{"compound": "L12 PdPt3", "system": "(111) face, 6.9 Å film", "method": "PBEsol", "remark": "doubtful: it includes the strain energy of another functional's geometry", "surface formation energy [J m-2]": 2.06}
{"compound": "ordered In0.8Ga0.2Te", "space_group": "C2/m, #12", "system": "(100) face, 12.4 Å film", "method": "r²SCAN", "remark": "doubtful: it includes the strain energy of another functional's geometry", "surface formation energy [J m-2]": 0.29}
{"compound": "ordered GaP0.4As0.6", "space_group": "R3m, #160", "system": "(11-20) face, 8.0 Å film", "method": "PBE", "surface formation energy [J m-2]": 0.60}
{"compound": "gamma-molybdenum monocarbide", "space_group": "P-6m2, #187", "system": "(11-20) face, 5.8 Å film", "method": "PBE", "remark": "doubtful: it includes the strain energy of another functional's geometry", "surface formation energy [J m-2]": 3.35}
{"compound": "ordered In0.2Ga0.8Sb", "space_group": "R3m, #160", "system": "(11-20) face, 6.6 Å film", "method": "PBE", "remark": "doubtful: it includes the strain energy of another functional's geometry", "surface formation energy [J m-2]": 0.40}
{"compound": "nickel monoaluminide (NiAl)", "space_group": "R-3m, #166", "system": "(10-10) face, 4.7 Å film", "method": "r²SCAN", "remark": "doubtful: it includes the strain energy of another functional's geometry", "surface formation energy [J m-2]": 1.54}
{"compound": "hafnium(IV) oxide (HfO2)", "space_group": "Pca21, #29", "system": "(100) face, 5.2 Å film", "method": "LDA", "remark": "doubtful: it includes the strain energy of another functional's geometry", "surface formation energy [J m-2]": 1.78}
{"compound": "rock-salt AgBr", "space_group": "Fm-3m", "system": "(001) surface, 8.8 Å film", "method": "SevenNet-l3i5 (machine-learned potential)", "surface formation energy [J m-2]": 0.10}
{"compound": "Ga2Al3Sb5", "space_group": "C2", "system": "(100) surface, 14.6 Å film", "method": "PBEsol", "surface formation energy [J m-2]": 0.83}
{"compound": "KO4Cl", "space_group": "Pnma", "system": "(001) surface, 7.4 Å film", "method": "PBE", "surface formation energy [J m-2]": 0.09}
{"compound": "Ru3Ga", "space_group": "I4/mmm, #139", "system": "(100) face, 3.7 Å film", "method": "PBEsol", "surface formation energy [J m-2]": 2.42}
{"compound": "rhombohedral Bi", "space_group": "R-3m", "system": "(11-20) surface, 11.4 Å film", "method": "r2SCAN+rVV10", "remark": "doubtful: it includes the strain energy of another functional's geometry", "surface formation energy [J m-2]": 0.53, "experiment": "Bi (phase not stated): mean surface energy = 0.55 J/m² (523 K)"}
{"compound": "HfTaB2", "space_group": "P4/mmm, #123", "system": "(110) face, 4.7 Å film", "method": "LDA", "remark": "doubtful: it includes the strain energy of another functional's geometry", "surface formation energy [J m-2]": 2.69}
{"compound": "PtNiGeSi", "space_group": "Pmn21", "system": "(100) surface, 3.6 Å film", "method": "r²SCAN", "remark": "doubtful: it includes the strain energy of another functional's geometry", "surface formation energy [J m-2]": 1.23}
{"compound": "CrMo3C2N2", "space_group": "P-3m1, #164", "system": "(11-20) face, 7.1 Å film", "method": "MACE-MPA-0 (machine-learned potential)", "surface formation energy [J m-2]": 2.18}
{"compound": "wolframite InTaO4", "space_group": "P2/c", "system": "(001) surface, 7.8 Å film", "method": "PET-OMAD-S (machine-learned potential)", "surface formation energy [J m-2]": 1.49}